DFT results

Ca2V2O7 in C2/m, monoclinic / DFT-r2SCAN / max. principal κL (300 K, BTE, r2SCAN) 4.18 W/mK
double perovskite Ba2ScTaO6 in Fm-3m / DFT-r2SCAN / max. principal κL (300 K, BTE, r2SCAN) 7.54 W/mK
CaSc2Te4 in P2/m, monoclinic / DFT-r2SCAN / max. principal κL (300 K, BTE, r2SCAN) 4.89 W/mK
Cu4TiTe4 in I-42m, tetragonal / r2SCAN+rVV10 / max. principal κL (300 K, BTE, r2SCAN) 4.95 W/mK
SiTe in R3m, rhombohedral, temperature: 300 / r2SCAN+rVV10 (remark: without scattering by electrons) / max. principal κL (300 K, BTE, r2SCAN) 7.09 W/mK / κL (avg., isotopically pure, 300 K, r2SCAN-BTE) 6.59 W/mK / lattice thermal conductivity κa at 300 K from r2SCAN BTE calculations 7.09 W/mK / κL along b at 300 K (r2SCAN, phonon BTE) 7.09 W/mK / κL,c(300 K) from DFT (r2SCAN) + phonon BTE 5.16 W/mK
double perovskite Sr2MgUO6 / DFT-r2SCAN / max. principal κL (300 K, BTE, r2SCAN) 3.66 W/mK
ordered Hf0.75Zr0.25O2 in P1, triclinic / DFT-r2SCAN / max. principal κL (300 K, BTE, r2SCAN) 10.13 W/mK
Ag2TiTe3 in C2/m, monoclinic / DFT-r2SCAN / max. principal κL (300 K, BTE, r2SCAN) 0.94 W/mK
X2-Sc2SiO5 / DFT-r2SCAN / max. principal κL (300 K, BTE, r2SCAN) 4.03 W/mK
AlGeP in R3m, rhombohedral / DFT-r2SCAN / max. principal κL (300 K, BTE, r2SCAN) 54.81 W/mK
CaGe4O9 in C2 / DFT-r2SCAN / max. principal κL (300 K, BTE, r2SCAN) 7.77 W/mK
chalcopyrite AgGaTe2, temperature: 300 / DFT-r2SCAN / max. principal κL (300 K, BTE, r2SCAN) 1.73 W/mK / κL (avg., isotopically pure, 300 K, r2SCAN-BTE) 1.73 W/mK / four-phonon (4ph) share of scattering among the phonons responsible for heat transport at 300 K from the Peierls–Boltzmann equation in r2SCAN 24.0 % / thermal-conductivity-weighted median phonon mean free path at 300 K from r2SCAN BTE calculations 72.9 nm / lattice thermal conductivity κa at 300 K from r2SCAN BTE calculations 1.73 W/mK / κL along b at 300 K (r2SCAN, phonon BTE) 1.73 W/mK; vs experiment: thermal conductivity 1 W/(m K) (chalcopyrite, 300 K)